Simulation summary

formula, space group, case, functional, remark, result
Ir diffusion along the (10-12)[1-210] symmetric tilt grain boundary in hcp Ru, -, -, RPBE, the same calculation in r2SCAN missed its lab check, segregation energy relative to the most stable site in bulk Ru (negative = favourable) 0.03 eV
H interstitial in an amorphous In-Si mixed oxide (In:Si = 5:1 by moles of metal), -, average over samples, HISS, "a learned potential made the glass; the activation energy is too high, to judge by measurements on In-Ga-Zn oxides", "Em (long-range, from the deepest site), q = +1 1.50 eV"
protonolysis reaction Pt(CH3)2(CO)2(g) + HCOOH(g) → Pt(HCOO)(CH3)(CO)2(g) + CH4(g), -, -, PBE0-D3(BJ)//ωB97X-D3(BJ), the same calculation in ωB97M-V missed its lab check on transition metals' reaction enthalpies, enthalpy of reaction at 298 K -60.4 kJ mol⁻¹
C, Fd-3m, "Cd on C's site, charge -2", r²SCAN + T-matrix, not checked against measurements, "minimum resonant phonon-scattering frequency, sharp or broad, from the phase shifts δ(ω) 5.9 THz"
cubic MgSe4Zn3, "P-43m, #215", "B_Se, ordered alloy", DFT (r2SCAN), this charge state isn't settled, "shortest B–Zn separation, defect charge -1 2.05 angstrom; off-center displacement of B (charge state -1) 0.28 angstrom; shortest B–Zn separation, defect charge -2 2.02 angstrom; off-center displacement of B (charge state -2) 0.13 angstrom"
monoclinic HfO2, P21/c, "Ba on Hf's site next to Sn on Hf's site, charge -1, spin 1/2, about C1 symmetry, nucleus: Hf with 7 O at 2.02 to 2.32 Å, 2.11 Å from the atom with the most spin", r²SCAN on HSE06 geometries, -, net unpaired spin inside the atomic Voronoi polyhedron -0.001 electrons
(100) germanium with a 2×1 dimer reconstruction and every dimer atom singly F-terminated, -, "etch step (*Ge)2(*GeF)GeF + H2O(g) → (*Ge)2GeF(OH) + *GeHF (H2O breaking the Ge-Ge dimer bond), simulation cell of 1.28 nm²", transition-state theory on HSE06-D3(BJ)//r²SCAN+rVV10, r2SCAN+rVV10 missed its lab check on barriers, decadic logarithm of the barrier-crossing frequency per vacant site in s⁻¹ from the gas at 1 Torr and 25 °C -1.5; decadic logarithm of the barrier-crossing frequency per vacant site in s⁻¹ from the gas at 1 Torr and 250 °C 0.0; decadic logarithm of the barrier-crossing frequency per vacant site in s⁻¹ from the gas at 1 Torr and 600 °C 1.0; common logarithm of the rate coefficient in s⁻¹ for crossing the barrier from the adsorbed state at 25 °C -0.7; common logarithm of the rate coefficient in s⁻¹ for crossing the barrier from the adsorbed state at 250 °C 4.9; common logarithm of the rate coefficient in s⁻¹ for crossing the barrier from the adsorbed state at 600 °C 7.9
am-SiO2 with a surface OH concentration of 4.1 per nm², -, "Ge atom (in F2Ge; bonded to 2 F, and to 2 O of the surface) of the adsorbed product of the step O-H* + O-GeF3* → (O)2GeF2* + HF (earlier: GeF4 binds at O-H and loses F as HF), at a coverage of 0.69/nm²", r²SCAN+rVV10, "one small patch, and a learned potential made the glass; the surface is metastable, as it has a lower form; the product may have lower forms", smallest bond length d(Ge–F) 1.69 angstrom; largest bond length d(Ge–F) 1.73 angstrom; shortest adsorbate–surface Ge–O distance 1.70 angstrom; d_max(Ge–O) to the surface 1.71 angstrom; perpendicular height above the outermost heavy atom of the adsorbate-free substrate 0.5 angstrom
clean β-Si3N4(10-10) surface, -, "C atom (bonded to O, and to 2 N of the surface) of intact adsorbed CO, at a coverage of 0.76/nm²", HSE06 ΔSCF on r²SCAN+rVV10 geometries, "its lab check passed, but had no case like this; a bond of the surface opens; less sure, as electrons probably drifted into a level that the hole pulls down", "C 1s binding energy (referenced to the vacuum level of the adsorbate-free surface, calibrated to one measured line) 294.18 eV"
substitutional Ta on Ti sites at the (113) twin boundary in C54 TiSi2, -, "1.4 solute atoms per square nanometre, a-axis shortest, c-axis longest", r²SCAN + Landauer transport, this method missed its lab check on pure metals' clean boundaries; the solute hardly binds there; the solute's site lies off the boundary plane; may not be converged, "added area-specific resistance vs. the undoped boundary 0.090 fΩ m²; areal resistance 1.76 fΩ m²; ⟨R⟩, average electron reflection probability 51.4 %; conductance per area from the Landauer formula 0.2921 ×10¹⁵ S/m²"
HCOOH on CH2CHCH2/Rh(211) at a precoverage of 2.8 CH2CHCH2/nm², -, in-plane cell area 1.07 nm², rev-vdW-DF2, -, q_Bader(ads) -0.06 e; adsorption-induced work function shift Δφ -0.35 eV; highest harmonic vibrational frequency of the adsorbate 2990 cm⁻¹
"CoSi2(110) surface reaction SiHN(C(CH3)(NCH(CH3)2))(CH(CH3)2) → iPr-amd + SiH (Co/Si termination, all species adsorbed)", -, "iPr-amd: N,N'-diisopropylacetamidinate", r²SCAN+rVV10//rev-vdW-DF2, "the same calculation in rev-vdW-DF2 missed its lab check; the barrier may be too low, as DFT didn't follow the whole path", reaction barrier measured from the adsorbed reactant 0.54 eV
the reaction CH3OH* → CH2OH* + H* on Mo(110) precovered with 8.9 Cl per nm², -, 1.12 nm² cell, optB88-vdW//rev-vdW-DF2, "not checked against measurements; the layer rearranges into a higher form than its reference, and a lower one may exist", ΔE of reaction with adsorbates at infinite separation 1.13 eV
the gas-phase protolysis PtCl2(CO)2 + CH3CH2OH → Pt(CH3CH2O)Cl(CO)2 + HCl, -, -, r²SCAN-D4//ωB97X-D3(BJ), the same calculation in ωB97M-V missed its lab check on transition metals' reaction enthalpies, enthalpy of reaction at 298 K 64.6 kJ mol⁻¹
the reaction O2* → 2 O* on Si-terminated tetragonal WSi2(112) precovered with 12.9 O per nm², -, 1.24 nm² cell, r²SCAN+rVV10//rev-vdW-DF2, "not checked against measurements; the surface itself rearranges; the layer rearranges into a higher form than its reference, and a lower one may exist; it may split as it lands; may include a further rebuilding of the surface", ΔE of reaction with adsorbates at infinite separation -4.46 eV
cubic CdTe, -, "Os_Cd, charge +2, atom: Te with 1 Os at 2.55 Å and 3 Cd at 2.99 Å, 2.6 Å from the defect", PBEsol ΔSCF on r²SCAN geometries, "such values missed their lab check, which had only other elements; less sure, as charge may have moved towards the hole", change in tellurium 3d binding energy from its perfect-crystal value 0.86 eV
ScAl, Pm-3m, "Ca migration by the vacancy mechanism, on Sc's site, paired with a vacancy of Sc", DFT (r2SCAN), not checked against measurements, solute–vacancy binding enthalpy at 0 K (positive when the pair is bound) 0.12 eV
B on Si's site with added H near the interface of pseudomorphic Si0.75Ge0.25 on Si(001), -, "3.4 Å deep in Si0.75Ge0.25, measured from interface 1", HISS, one site in one model; not checked against measurements, "energy change upon passivation, with atoms supplied by or released as H2 molecules and the Fermi energy at the center of the Si0.75Ge0.25 bandgap (negative when exothermic) 0.56 eV"
substitutional In on an Hf site near the amorphous HfO2/amorphous In3GaZn2O8 interface, -, "1.2 Å from interface 2 in a-HfO2, coordinated by 6 O", hybrid DFT (HSE06), one site in one model, "net spin polarization N↑ − N↓ in charge state -1 0.00 Bohr magnetons; In–O bond length, the shortest bond of the In atom, in charge state -1 2.104 angstrom; IAO atomic charge of In for the defect in charge state -1 1.14 e"
bare bixbyite In2O3(111), -, "Hf atom (bonded to 4 N, and to O of the surface) of intact adsorbed Hf(NMe2)4, coverage 0.56 per nm²", PBEsol ΔSCF on r²SCAN+rVV10 geometries, not checked against measurements; less sure for a transition metal in a compound, ΔBE(Hf 4f7/2) vs. Hf bound to 4 N in Hf(NMe2)4(g) 0.72 eV
otherwise clean pseudomorphic Si0.5Ge0.5(001)-2×1 on Si (−2.0% in-plane strain), -, "reaction SnH3* → SnH2* + H* (decomposition of an adsorbed fragment; the group's H moves to a surface Si atom that is three or more bonds from its site, and its Sn atom bonds to a surface Si atom that is two bonds from its site) at the two atoms of one dimer (Si-SnH3 and Si-H), A = 2.36 nm² per surface cell", rev-vdW-DF2//r²SCAN+rVV10, "not checked against measurements; a state with two lone dangling bonds may have a lower, spin-polarized form; one random arrangement of the alloy", ΔE_rxn -0.78 eV
amorphous In-Ga-Zn oxide (In:Ga:Zn = 4:1:1), -, "13 O atoms (those within 4 Å of the defect) at an O vacancy (charge 0; the missing O was bonded to 4 In; nearest metals In at 1.9 Å, In at 2.2 Å, In at 2.3 Å, In at 2.7 Å and In at 3.9 Å)", DFT (r2SCAN), not checked against measurements; a learned potential made the glass, initial-state ⟨EB(defect) − EB(no defect)⟩ for the O 1s level of the same atoms 0.01 eV
clean anatase-TiO2(101) slab, -, "C atom (bonded to O and Co; one of 2 alike) of intact adsorbed CoCp(CO)2, at a coverage of 0.86/nm²", PBEsol ΔSCF on r²SCAN+rVV10 geometries, "not checked against measurements; less sure, as electrons probably drifted into a level that the hole pulls down", core-level C 1s binding-energy shift (relative to C bonded to O and Co in gaseous CoCp(CO)2) -0.19 eV
Si30B8O72 glass (a borosilicate with cation ratio B:Si = 4:15), -, "reaction Si-O + NH3 → Si-NH2 + H-O of one molecule with one Si-O bond, at the TS for cleavage of one typical Si–O bond (length 1.61 Å, Si–O–Si angle 153°, Si center bound to 4 O, departing O to 2 Si)", r²SCAN+rVV10, the glass is a bond-switching model, Bader atomic charge Q of the attacked silicon centre 3.22 e; Bader charge of the leaving oxygen -1.51 e; atoms-in-molecules (AIM) net charge of the molecule's nitrogen -1.52 e; Bader charge of the transferred hydrogen 0.59 e
vapor-phase ligand metathesis of Ta(CH3O)5 with AlCl3 giving Ta(CH3O)4Cl and Al(CH3O)Cl2, -, -, transition-state theory with Eckart tunneling on r²SCAN-D4//ωB97X-D3(BJ), "not checked against measurements; in ωB97M-V at 300 °C it's limited by collisions, so only an upper bound; overstated, as the saddle lies below the reactants; the pair may be trapped as a complex", log10(k∞/cm³ molecule⁻¹ s⁻¹) at 100 °C -9.6; log10(k∞/cm³ molecule⁻¹ s⁻¹) at 200 °C -9.6; log10(k∞/cm³ molecule⁻¹ s⁻¹) at 300 °C -9.6; log10(k∞/cm³ molecule⁻¹ s⁻¹) at 400 °C -9.5
product-complex minimum on the gas-phase potential energy surface for the protolysis InF3 + PH3 → In(PH2)F2 + HF, -, calculated as a singlet, ωB97X-D3(BJ), -, In-F internuclear distance for the bond broken in going from reactants to products 2.35 angstrom; Mayer bond order of the In–F bond broken in the reaction 0.27; H-P internuclear distance for the bond broken in going from reactants to products 4.11 angstrom; Mayer bond order of the H–P bond broken in the reaction 0.00; r(In–P) for the bond made in the reaction 2.43 angstrom; Mayer bond index of the In-P bond that the reaction creates 1.10
4H-CSi, -, "V_Si-P_Si associate, global-minimum configuration found for each charge state", hybrid DFT (HSE06), the spin is unsure; not checked against measurements, "change in defect formation energy at -1.5% volumetric strain under hydrostatic deformation, charge state 0 -13 meV; change in defect formation energy at +1.5% volumetric strain under hydrostatic deformation, charge state 0 -1 meV; change in defect formation energy at -2% biaxial strain in the (001) plane for charge state 0 -111 meV; change in defect formation energy at +2% biaxial strain in the (001) plane for charge state 0 -43 meV; change in defect formation energy at -1% strain under uniaxial stress along [100] for charge state 0, most favorable orientation -17 meV; change in defect formation energy at +1% strain under uniaxial stress along [100] for charge state 0, most favorable orientation -7 meV"
the aqueous cleavage of the Si-O bond of Si(OH)2-O in the ring Si(OH)2O(SiH2O) (a cluster model of strained SiO2) by F⁻ with NH4⁺, -, "3 further explicit waters, etchant at 1 mol/L, its parts already together, associative path", DLPNO-CCSD(T)/CBS//B3LYP-D4 plus ωB97M-V/SMD solvation, this method missed its lab check, "free energy of activation ΔG_act (25 °C, max. rise from reactants or any prior minimum) 25.3 kJ mol⁻¹; base-10 logarithm of the per-bond Eyring rate in s⁻¹ at 25 °C and a pre-associated etchant concentration of 1 mol L⁻¹ 8.4"
amorphous InGaZnO_x (In/Ga/Zn molar ratio 3/2/1), -, "In atom (bonded to 6 O; to 5 O without the defect; 2.72 Å from the defect) at an O vacancy holding two H (charge +2; as one H on metal and a hydroxyl; the missing O was bonded to 2 In and 1 Ga; nearest metals In at 2.0 Å, In at 2.1 Å, Ga at 2.8 Å, Ga at 3.0 Å and Ga at 3.4 Å)", DFT (r2SCAN), "not checked against measurements; a learned potential made the glass; without the cell's charged background, about 0.2 eV higher per unit of positive charge; with the core hole its sign may differ", initial-state ΔBE(In 1s) vs. the In mean in the defect-free film 0.14 eV; initial-state In 1s core-level binding energy shift relative to the same atom in the defect-free structure 0.15 eV
MoOBr(a) → MoO(a) + Br(a) on the Si-terminated (110) face of Mo5Si3, -, -, optB88-vdW//rev-vdW-DF2, "the same calculation in rev-vdW-DF2 missed its lab check; the barrier may be too low, as DFT didn't follow the whole path", reaction barrier measured from the adsorbed reactant 1.18 eV
N dangling bond (backed by two Si) with added CH3 near the interface of Si4O5N2 on Si(001), -, "in the amorphous Si4O5N2, 4.5 Å away from interface 2", DFT (r2SCAN), one site in one model; this method missed its lab check, "carbon-hydrogen bond length, charge state 0 1.092 angstrom; ν̃_harm(C-H), charge state 0 3057 cm⁻¹; anharmonic C-H stretch wavenumber, charge state 0 2936 cm⁻¹; harmonic ω(C-D) at charge state 0 2244 cm⁻¹; anharmonic C-D stretch wavenumber at charge state 0 2178 cm⁻¹"
AlP (F-43m) with Ge replacing 3.12% of the P atoms (7.6×10²⁰ cm⁻³), -, "non-SOC calculation, ordered array of charge-neutral dopants, undoped r2SCAN cell parameters, dopant point group -43m", LAK on r²SCAN geometries, "not checked against measurements; another form is close in energy, and other methods may prefer it; its carriers are neither clearly free nor bound; the valence band edge is ill-defined", "calculated mean energy of the minority-spin in-gap impurity band above the valence band maximum 0.31 eV; calculated minimum energy E_min of the impurity-derived minority-spin gap states (vs. VBM) 0.06 eV; calculated in-gap IB maximum, E_max − Ev (minority spin) 0.48 eV; occupancy of the minority-spin in-gap impurity band 67 %; projection of the spin-down (minority) in-gap impurity band onto the Ge atom 32 %; in-gap IB weight on the NN atoms of Ge (minority spin, ↓) 18 %"